Computed values

Formula, System, Method, Remark, "ΔEB(In 1s, initial state) with respect to the pristine-film In average [eV]", Change in the atom's initial-state In 1s binding energy on introducing the defect [eV]
a-InGaZnO₄ obtained at a quenching rate of 270 K ps⁻¹, "In atom (with a share of the trapped electrons; neighbours O at 2.10, 2.17, 2.20 and 2.34 Å; nearest metal In at 2.80 Å; 3.9 Å from the defect) at interstitial H (charge -1; as a hydroxyl; nearest metals Zn at 2.5 Å, In at 2.7 Å, Ga at 2.9 Å, In at 3.0 Å and In at 3.0 Å)", DFT (r2SCAN), "not checked against measurements; a learned potential made the glass; it may ionize in a larger cell; metals trap two of the electrons, and in HSE06 such forms are almost never as stable as charge +1; without the cell's charged background, about 0.2 eV higher per unit of positive charge; with the core hole its sign may differ", 0.10, 0.16